Calculated properties

## BBa$_{3}$O$_{3}$P [P6$_{3}$/mmc]
DFT (PBEsol) results
enthalpy of formation: -2.32 eV per atom

## Mg$_{3}$O$_{4}$Zn [Pm-3m], +2% (001) biaxial strain
revTPSS results
atomic volume: 9.8 Å3/atom

## Ag$_{4}$Al$_{5}$Cu [P-6m2]
HSE06 hybrid DFT results
calculated band gap: 0.00 eV

## TiS [P-6m2], +1.5% shear strain between [1-100] and [0001]
GFN1-xTB (tight binding) results
remark: without LO-TO splitting
highest Γ-point phonon frequency: 290 cm⁻¹

## Be$_{2}$Pb$_{2}$SSe$_{3}$ [P3m1]
PET-OMAD-S (machine-learned potential) results
enthalpy of formation: -0.48 eV per atom

## MgScZr$_{2}$ [P4mm]
AM05 results
calculated band gap: 0.00 eV

## Y3Cu2Al [P4/mmm]
SevenNet-l3i5 (machine-learned potential) results
remark: without LO-TO splitting
highest Γ-point phonon frequency: 249 cm⁻¹

## Mg$_{3}$STe$_{2}$ [Imm2]
DFT (PBEsol) results
effective mass of electrons: 0.20 m₀